First-principles data

crystal; space group; system; functional; remark; result
SZr; -; slab model of the (100) surface, around 9 angstroms thick, outermost sulfur swapped out for tellurium; HISS; -; density of states within about 0.2 eV of the Fermi level 0.600 states/eV per atom
cubic Hf3N4; -; Mn(Hf) center, 1 of 12 replaced; r2SCAN+rVV10; doubtful: the moment doesn't fit the electron count, so bands are partly filled on this k-mesh; "net spin moment of the cell 3.913 μB; largest spin moment on one atom 3.494 μB"
IrMoTi3; Cmcm, no. 63; (001) surface, 6.6 Å thick layer; MS0; -; density of states within about 0.2 eV of the Fermi level 0.888 states/eV per atom
AlBBa2Pd6; C2/m, no. 12; -; DFT-HSE06; -; density of states within about 0.4 eV of the Fermi level 0.300 states/eV per atom